First-principles data

[DD-PBE0 on HSE06 geometries] cubic yttrium oxide (space group Ia-3, cubic), Ge_Y–V_Y pair, charge -1, spin 1/2, on the Y site with 6 O at a mean 2.28 Å and the Y site with 6 O at a mean 2.28 Å, about C1 symmetry, nucleus: O with 1 Ge at 1.81 Å and 3 Y at 2.49 to 2.67 Å, 2.68 Å from the atom with the most spin (remark: this charge is never the stable one): isotropic ¹⁷O hyperfine coupling a = -11.3 MHz, axial ¹⁷O hyperfine coupling b (A∥ = a + 2b) = -10.2 MHz, quadrupole coupling eQVzz/h of ¹⁷O = -6.55 MHz, net spin on the atom (in its Voronoi cell) = 0.055 electrons
[r2SCAN on HSE06 geometries] HfZrO4 (space group Pc), Ta on Hf's site next to Y on Zr's site, polar orthorhombic phase, Hf and Zr in alternate (001) planes, charge -1, spin 1/2, about C1 symmetry, nucleus: O with 1 Ta at 2.14 Å, 2 Zr at 2.14 to 2.28 Å and 1 Hf at 2.22 Å, 2.14 Å from the atom with the most spin (remark: in a test radical the isotropic part was over 25% off the all-electron value): isotropic ¹⁷O hyperfine coupling a = -2.31 MHz, axial ¹⁷O hyperfine coupling b (A∥ = a + 2b) = -3.08 MHz
[HSE06 hybrid DFT] MgO (magnesium oxide), B_Mg–Li_Mg pair, charge -1, spin 1/2, about Cs symmetry, nucleus: O with 1 B at 1.51 Å, 4 Mg at 2.07 to 2.33 Å and 1 Li at 2.13 Å, 1.51 Å from the atom with the most spin, mean of 2 alike: isotropic ¹⁷O hyperfine coupling a = -61.5 MHz, axial ¹⁷O hyperfine coupling b (A∥ = a + 2b) = -7.05 MHz, quadrupole coupling eQVzz/h of ¹⁷O = -4.58 MHz, field-gradient asymmetry η = 0.21, net spin on the atom (in its Voronoi cell) = 0.047 electrons, net s spin on the atom (in its PAW sphere) = 0.006 electrons
[HSE06 hybrid DFT] monoclinic HfO2 (space group P21/c), C on O's site next to Ca on Hf's site, charge 0, spin 1, on the O site with 3 Hf at a mean 2.08 Å, about C1 symmetry, nucleus: O with 4 Hf at 2.10 to 2.28 Å, 2.57 Å from the atom with the most spin: isotropic ¹⁷O hyperfine coupling a = -13.3 MHz, axial ¹⁷O hyperfine coupling b (A∥ = a + 2b) = -3.09 MHz, quadrupole coupling eQVzz/h of ¹⁷O = -1.10 MHz, field-gradient asymmetry η = 0.43, net spin on the atom (in its Voronoi cell) = 0.044 electrons, net s spin on the atom (in its PAW sphere) = 0.003 electrons
[DD-PBE0 on HSE06 geometries] wurtzite ZnO, Tc on Zn's site, charge +3, spin 1, about C3v symmetry, nucleus: O with 3 Zn at 1.97 Å and 1 Tc at 2.11 Å, 2.11 Å from the atom with the most spin: isotropic ¹⁷O hyperfine coupling a = 3.00 MHz, axial ¹⁷O hyperfine coupling b (A∥ = a + 2b) = 1.18 MHz, quadrupole coupling eQVzz/h of ¹⁷O = -1.02 MHz, net spin on the atom (in its Voronoi cell) = 0.018 electrons
[DD-PBE0 on HSE06 geometries] Si2N2O (space group Cmc21), N on O's site next to O on N's site, charge -1, spin 1/2, about C1 symmetry, nucleus: O with 2 Si at 1.61 to 1.63 Å, 1.61 Å from the atom with the most spin (remark: this charge is never the stable one): isotropic ¹⁷O hyperfine coupling a = -37.0 MHz, axial ¹⁷O hyperfine coupling b (A∥ = a + 2b) = -14.7 MHz, quadrupole coupling eQVzz/h of ¹⁷O = -4.59 MHz, net spin on the atom (in its Voronoi cell) = 0.086 electrons
[HSE06 hybrid DFT] rutile SnO2 (space group P42/mnm), N on O's site next to N on O's site, charge -1, spin 1/2, about Cs symmetry, nucleus: O with 3 Sn at 2.06 to 2.07 Å, 2.95 Å from the atom with the most spin, mean of 2 alike: isotropic ¹⁷O hyperfine coupling a = -2.62 MHz, axial ¹⁷O hyperfine coupling b (A∥ = a + 2b) = -2.34 MHz, quadrupole coupling eQVzz/h of ¹⁷O = 6.54 MHz, field-gradient asymmetry η = 0.06, net spin on the atom (in its Voronoi cell) = 0.012 electrons, net p spin on the atom (in its PAW sphere) = 0.009 electrons
[HSE06 hybrid DFT] sapphire (alumina), La_Al–O_i pair, charge +2, spin 1, about C1 symmetry, nucleus: O with 3 Al at 1.85 to 1.94 Å, 1 O at 2.10 Å and 1 La at 2.25 Å, 2.1 Å from the atom with the most spin: isotropic ¹⁷O hyperfine coupling a = -38.4 MHz, axial ¹⁷O hyperfine coupling b (A∥ = a + 2b) = -28.4 MHz, quadrupole coupling eQVzz/h of ¹⁷O = -5.07 MHz, field-gradient asymmetry η = 0.42, net spin on the atom (in its Voronoi cell) = 0.337 electrons, net s spin on the atom (in its PAW sphere) = 0.011 electrons